DFT results

rutile SnO2 (P42/mnm), Ta on Sn's site next to Zn on Sn's site, charge +1, spin 1, about C1 symmetry, nucleus: Sn with 6 O at 2.01 to 2.15 Å, 2.15 Å from the atom with the most spin, mean of 2 alike
functional: HSE06
remark: the isotropic part lacks core polarization
smallest-magnitude principal value of the ¹¹⁹Sn hyperfine tensor: 65.0 MHz
¹¹⁹Sn HFC tensor principal value (second largest in magnitude): 67.3 MHz
largest-magnitude principal value of the ¹¹⁹Sn hyperfine tensor: 75.0 MHz